orthorhombic ordered WSe0.5Te1.5 (Pmc2_1, No. 26), 2D sheet, 2 monolayers by HSE12s (remark: doubtful) -> EA 3.44 eV
orthorhombic Sc2Te3 (100) surface (Fddd, No. 70), 4.1 Å thin film by HSEsol -> EA 4.01 eV
tetragonal Cs2IrFCl5 (100) surface (I4mm, No. 107), 3.6 Å thin film by r2SCAN -> EA 5.47 eV
trigonal NaLiZnTe2 (11-20) surface (P3m1, No. 156), 11.0 Å thin film by LDA -> EA 3.62 eV
CdInSbSe, slab cut parallel to the (11-20) plane, thickness ≈ 9 Å, indices referred to the ordered cell, As substituted for the outermost Sb by mTASK -> EA 3.29 eV
orthorhombic SrPb2F6 (001) surface (Immm, No. 71), 12.4 Å thin film by r2SCAN -> EA 1.86 eV
rhombohedral Lu2Te3 (11-20) surface (R-3, No. 148), 14.6 Å thin film by HISS -> EA 4.34 eV
monoclinic SrAsH (110) surface (P2_1/m, No. 11), 15.8 Å thin film by r2SCAN+D3(BJ)+SOC -> EA 2.67 eV
monoclinic ZrSn4S2Se8 (Cm, No. 8), 2D sheet, 1 layer thick by r2SCAN+D3(BJ) -> EA 5.62 eV
monoclinic Rb2TeO2F4 (110) surface (C2/m, No. 12), 5.2 Å thin film by r2SCAN -> EA 1.66 eV
monoclinic MgSn5Te6 (010) surface (C2/m, No. 12), 13.2 Å thin film by PBEsol -> EA 4.13 eV
monoclinic HgSbTeI (010) surface (Cm, No. 8), 8.5 Å thin film by HISS -> EA 3.91 eV